Q: What does HSE06 hybrid DFT give for AgCu₇ in P4/mmm, tetragonal?
A: The V/N is 13 A^3/atom.

Q: What does HSE06 hybrid DFT give for NbRuIrCo in Pmmm?
A: The K0 is 305 GPa.